According to DFT (r2SCAN), RuRhPt₆ (C2/m) has a NN Ru–Pt separation of 2.74 Å, a shortest Pt–Pt distance of 2.75 Å and a NN Rh–Pt separation of 2.76 Å.
At the r2SCAN+rVV10 level, Rb₄Y₃PuTe₈ (R3̄m) shows a NN Y–Te separation of 3.10 Å, a NN Pu–Te separation of 3.15 Å and a NN Rb–Te separation of 3.59 Å.
According to DFT (r2SCAN), CaMoO₃(SeO₃) (P1̄) has a NN Se–O separation of 1.69 Å, a NN Mo–O separation of 1.70 Å and a NN Ca–O separation of 2.38 Å.
According to DFT (r2SCAN), Pb3O5 (Cmce) has a NN Pb–O separation of 2.06 Å.
According to DFT (r2SCAN), ordered HfIn₀.₅Ga₀.₅ (P4/mmm) has a NN Hf–Ga separation of 2.89 Å and a shortest In–In distance of 3.04 Å.
At the DFT (r2SCAN) level, EuAuAl (Pnma) shows a NN Au–Al separation of 2.68 Å and a NN Eu–Au separation of 3.09 Å.
At the DFT (r2SCAN) level, Li₅PtO₄ (P1̄) shows a NN Li–O separation of 1.92 Å and a NN Pt–O separation of 1.98 Å.
According to r2SCAN+rVV10, CeInTe2 (R-3m) has a NN Ce–Te separation of 3.20 Å and a NN In–Te separation of 3.41 Å.